{"formula": "Ga0.5625In0.4375As/Al0.875In0.125As heterostructure, coherently strained to (001)-oriented In0.375Al0.625As", "xc": "HSE06+SOC", "conduction band offset of the second layer with respect to the first layer [eV]": 0.654, "valence band offset of the first layer with respect to the second layer [eV]": 0.411, "calculated band gap E_g of the first layer [eV]": 0.719, "calculated band gap E_g of the second layer [eV]": 1.78}
{"formula": "InSb0.4375P0.5625/Al0.875In0.125Sb heterostructure, coherently strained to (110)-oriented Al0.875In0.125Sb", "xc": "HSE06+SOC", "conduction band offset of the second layer with respect to the first layer [eV]": 1.13, "valence band offset of the first layer with respect to the second layer [eV]": -0.0358, "calculated band gap E_g of the first layer [eV]": 0.402, "calculated band gap E_g of the second layer [eV]": 1.49}
{"formula": "Ga0.0625Al0.9375As/Ge0.96875Si0.03125 heterostructure, coherently strained to (110)-oriented Ge", "xc": "HSE06+SOC", "remark": "this method failed a lab check: barrier for electrons", "conduction band offset of the second layer with respect to the first layer [eV]": -0.0451}
{"formula": "In0.1875Al0.0625Ga0.75As/aluminum arsenide heterostructure, coherently strained to (001)-oriented GaAs", "xc": "HSE06+SOC", "conduction band offset of the second layer with respect to the first layer [eV]": 0.231, "valence band offset of the first layer with respect to the second layer [eV]": 0.619, "calculated band gap E_g of the first layer [eV]": 1.12, "calculated band gap E_g of the second layer [eV]": 1.97}
{"formula": "GaN/In0.1875Al0.8125N on ZnO(0001)", "xc": "HSE06+SOC", "conduction band offset of the second layer with respect to the first layer [eV]": 0.387, "calculated band gap E_g of the first layer [eV]": 3.04, "calculated band gap E_g of the second layer [eV]": 3.67}
{"formula": "indium arsenide/In0.25Ga0.75As0.375Sb0.625 heterostructure, coherently strained to (001)-oriented InAs", "xc": "HSE06+SOC", "conduction band offset of the second layer with respect to the first layer [eV]": 0.455, "valence band offset of the first layer with respect to the second layer [eV]": -0.441, "calculated band gap E_g of the first layer [eV]": 0.300, "calculated band gap E_g of the second layer [eV]": 0.313}
{"formula": "Ge0.1875Si0.8125/Si0.5Ge0.40625Sn0.09375 heterostructure, coherently strained to (001)-oriented Ge", "xc": "HSE06+SOC", "conduction band offset of the second layer with respect to the first layer [eV]": 0.421, "valence band offset of the first layer with respect to the second layer [eV]": -0.167, "calculated band gap E_g of the first layer [eV]": 0.513, "calculated band gap E_g of the second layer [eV]": 0.768}
{"formula": "In0.3125Al0.6875As0.1875P0.8125/Ga0.0625Al0.9375As heterostructure, coherently strained to (001)-oriented GaAs", "xc": "HSE06+SOC", "conduction band offset of the second layer with respect to the first layer [eV]": 0.100, "valence band offset of the first layer with respect to the second layer [eV]": -0.195, "calculated band gap E_g of the first layer [eV]": 2.06, "calculated band gap E_g of the second layer [eV]": 1.97}
{"formula": "lanthanum scandate/KSb0.25Ta0.75O3 heterostructure, coherently strained to (001)-oriented KSb0.25Ta0.75O3", "xc": "a dielectric-dependent hybrid+SOC", "remark": "this method failed a lab check: barrier for electrons", "conduction band offset of the second layer with respect to the first layer [eV]": -2.54}
{"formula": "gallium phosphide/AlP0.5As0.5 heterostructure, coherently strained to (001)-oriented AlP", "xc": "HSE06+SOC", "conduction band offset of the second layer with respect to the first layer [eV]": -0.490, "valence band offset of the first layer with respect to the second layer [eV]": 0.241, "calculated band gap E_g of the first layer [eV]": 2.15, "calculated band gap E_g of the second layer [eV]": 1.90}
{"formula": "In0.75Ga0.25As0.875P0.125/Al0.25In0.75As heterostructure, coherently strained to (001)-oriented InP", "xc": "HSE06+SOC", "conduction band offset of the second layer with respect to the first layer [eV]": 0.249, "valence band offset of the first layer with respect to the second layer [eV]": 0.0642, "calculated band gap E_g of the first layer [eV]": 0.565, "calculated band gap E_g of the second layer [eV]": 0.878}